First-principles data

PBE gives ZnS (space group P3m1, #156) a computed band gap of 2.23 eV. As measured, ZnS (zincblende, F-43m) has a band gap of 3.8 eV (direct). r²SCAN predicts that KTi2VF10 (space group Fdd2, #43) has a largest spin moment on one atom of 2.570 μB. rigid-ion Morse (force field) predicts that MgZnSc4O8 (space group F-43m, #216) (+1.2% uniaxial strain parallel to [001]) has a volume of 12.0 Å³ per atom. r²SCAN predicts that Ba2CaTi3O9 (space group Cmmm) has a volume of 12.3 Å³ per atom. HSE06 gives Li2MnN2 (space group P-3m1) (+1.5% uniaxial strain along [1-100]) a computed band gap of 1.81 eV. LDA gives MnGaSe2I (space group P2/m, #10) (remark: not the ground state) a computed band gap of 0.00 eV. PBEsol gives R8 Ge (-0.75% biaxial strain parallel to (11-20)) a lattice constant c of 5.816 Å, a density of 5.921 g/cm³, a mean distance to the nearest neighbour of 2.477 Å, a shortest distance from Ge to its first shell of neighbours of 2.475 Å, a longest distance from Ge to its first shell of neighbours of 2.531 Å and a strain normal to the (11-20) plane of 0.456 %. Measurements on unstrained Ge (fcc, Fd-3m) find a density of 5.32 g/cm³ (293 K). PBE gives cubic spinel Ge3N4 a mean electron mass of 0.18 electron masses. PBE gives a 2D sheet of LaYGeI2 (+1.5% equibiaxial in-plane strain) a mean distance to the nearest neighbour of 3.107 Å, a height between the outermost atoms of 7.218 Å, a shortest distance from Y to its first shell of neighbours of 2.981 Å and a longest distance from Y to its first shell of neighbours of 3.203 Å. HSE06@PBE gives InAl3O6 (space group Cm, #8) (+1% biaxial strain parallel to (001), zero out-of-plane strain) a computed band gap of 4.69 eV. PBE+D3(BJ) gives Bi2Sb4Se2Te7 (space group C2/m, #12) a volume of 30.8 Å³ per atom. PBE predicts that delta-NbN has a density of states within about 0.2 eV of the Fermi level of 0.502 states/eV per atom.